La2S2Se in Immm
functional: PBEsol
polycrystalline shear wave velocity: 1.892 km/s
θD from elastic constants: 199.4 K

CaAlGaPo4 in No. 23
functional: HISS
polycrystalline shear wave velocity: 1.310 km/s
θD from elastic constants: 134.5 K

Hg2Zn2SeS3 in No. 5
functional: Stillinger-Weber (force field)
polycrystalline shear wave velocity: 2.036 km/s
θD from elastic constants: 238.6 K

K7NaSe4 in P-43m
functional: PET-OMAD-S (machine-learned potential)
polycrystalline shear wave velocity: 1.785 km/s
θD from elastic constants: 181.1 K

La2AlPb in No. 38
functional: HSE06
polycrystalline shear wave velocity: 2.153 km/s
θD from elastic constants: 225.3 K

Ti2Rh2Co3Ni in No. 69
functional: MACE-MPA-0 (machine-learned potential)
polycrystalline shear wave velocity: 3.277 km/s
θD from elastic constants: 466.3 K

MgAl2HfN4 in No. 10
functional: PBEsol
polycrystalline shear wave velocity: 4.934 km/s
θD from elastic constants: 763.0 K

AgBa2Br5 in No. 15
functional: PBEsol
polycrystalline shear wave velocity: 1.284 km/s
θD from elastic constants: 136.6 K

Ba4MgZn3Al2 in No. 8
functional: PET-OMat-S (machine-learned potential)
polycrystalline shear wave velocity: 1.638 km/s
θD from elastic constants: 171.5 K

Ba3FeNb2O9 in P-3m1
functional: PBEsol
polycrystalline shear wave velocity: 3.495 km/s
θD from elastic constants: 488.5 K

Zr4Si4Se3S in No. 107
functional: PET-OMAD-S (machine-learned potential)
polycrystalline shear wave velocity: 3.549 km/s
θD from elastic constants: 449.8 K

GeSi9 in No. 82
functional: PBEsol
polycrystalline shear wave velocity: 4.781 km/s
θD from elastic constants: 577.8 K

HfSnGe2O8 in No. 65
functional: r2SCAN
polycrystalline shear wave velocity: 4.080 km/s
θD from elastic constants: 612.0 K

GaAsO4 in No. 65
functional: LDA
polycrystalline shear wave velocity: 3.807 km/s
θD from elastic constants: 598.9 K

BaSr7Sn16 in No. 6
functional: r2SCAN
polycrystalline shear wave velocity: 1.654 km/s
θD from elastic constants: 168.8 K

Nb2S5 in C2/m
functional: r2SCAN
remark: doubtful: it relaxed to a cell whose proportions differ from the given one's by over 8%
polycrystalline shear wave velocity: 1.846 km/s
θD from elastic constants: 199.8 K

Hf4TeSe3 in No. 5
functional: PBEsol
polycrystalline shear wave velocity: 2.523 km/s
θD from elastic constants: 308.7 K

Ca2HfZrSb2P2 in No. 10
functional: PET-MAD-S 1.6 (machine-learned potential)
polycrystalline shear wave velocity: 2.858 km/s
θD from elastic constants: 324.0 K

MgMnSn in No. 129
functional: PBEsol
polycrystalline shear wave velocity: 2.266 km/s
θD from elastic constants: 283.1 K

FrGaS2 in No. 15
functional: PBEsol
polycrystalline shear wave velocity: 1.275 km/s
θD from elastic constants: 134.5 K

Ca7LaZn2 in No. 38
functional: SevenNet-0 (machine-learned potential)
polycrystalline shear wave velocity: 1.869 km/s
θD from elastic constants: 190.5 K

La2YInN in No. 123
functional: r2SCAN
polycrystalline shear wave velocity: 2.786 km/s
θD from elastic constants: 311.7 K

HfTi3Ga4Sb4 in No. 107
functional: PET-OMat-S (machine-learned potential)
polycrystalline shear wave velocity: 2.250 km/s
θD from elastic constants: 275.5 K

TiIrPtNi in No. 47
functional: HSE06
polycrystalline shear wave velocity: 2.997 km/s
θD from elastic constants: 417.7 K

Sc4LaBi3O12 in No. 1
functional: MACE-MPA-0 (machine-learned potential)
polycrystalline shear wave velocity: 2.966 km/s
θD from elastic constants: 405.2 K

SrN3F in No. 11
functional: PBEsol
polycrystalline shear wave velocity: 2.442 km/s
θD from elastic constants: 332.2 K

PbCd5Te5S in No. 146
functional: r2SCAN
polycrystalline shear wave velocity: 1.289 km/s
θD from elastic constants: 132.7 K

Cs2LaBiS4 in No. 10
functional: PBEsol
polycrystalline shear wave velocity: 2.079 km/s
θD from elastic constants: 220.4 K

VWRhPd in No. 47
functional: PBEsol
polycrystalline shear wave velocity: 3.250 km/s
θD from elastic constants: 447.7 K

Ba3La3YO9 in No. 146
functional: PBEsol
polycrystalline shear wave velocity: 2.378 km/s
θD from elastic constants: 300.0 K

Sc5GaN6 in No. 10
functional: r2SCAN
polycrystalline shear wave velocity: 5.571 km/s
θD from elastic constants: 821.3 K

MgPb4Te3SSe in No. 8
functional: PET-OMAD-S (machine-learned potential)
polycrystalline shear wave velocity: 1.661 km/s
θD from elastic constants: 179.3 K